Computed values

When a B substitutional on C in tetragonal CoHgC₄N₄S₄ (space group No. 82) (25% B) is calculated with HSE, the computed E_gap (HOMO-LUMO) is 1.412 eV, the total spin magnetic moment of the cell is 4 μB and the maximum local spin moment is 2.844 μB.
When a Bi substitutional on Sn (site 1 of 2) in trigonal SnGe₅ (space group No. 156) (1 in 8) is calculated with DFT-LDA, the computed E_gap (HOMO-LUMO) is 0.000 eV.
We ran HSE on Na substituting for Bi (site 2 of 2) in rhombohedral BaBiO3 (space group R-3) (1 in 8) (remark: doubtful: the cell's symmetry or starting geometry may have kept it from a lower structure) and found that its computed E_gap (HOMO-LUMO) is 0.000 eV.
We ran DD-r2SCANH on the neutral Cd vacancy (site 4 of 6) in trigonal ordered Cd₀.₇₅Zn₀.₂₅S₀.₁₂₅Se₀.₈₇₅ (space group No. 156) (48-atom cell) and found that its computed E_gap (HOMO-LUMO) is 0.000 eV and its maximum local spin moment is 0.074 μB.
We ran TM on a neutral P-on-N antisite (site 5 of 5) in Ga5AlN5P (space group Cm) (36-atom cell) and found that its computed E_gap (HOMO-LUMO) is 0.041 eV.
We ran HSE on a Mo substitutional on vanadium in trigonal VNbTa₆C₄ (space group No. 156) (1 in 4) and found that its computed E_gap (HOMO-LUMO) is 0.000 eV.
We ran HSE on Sb substituting for N (site 5 of 5) in In4GaN5 (space group R3m) (1 in 15) and found that its computed E_gap (HOMO-LUMO) is 0.114 eV.
When a vanadium substitutional on Zn in Al₂ZnO₄ spinel (space group No. 227) (1 in 8) is calculated with HSE (remark: doubtful: the run may have ended in a false, metastable or unconverged electronic or spin state), the computed E_gap (HOMO-LUMO) is 1.020 eV.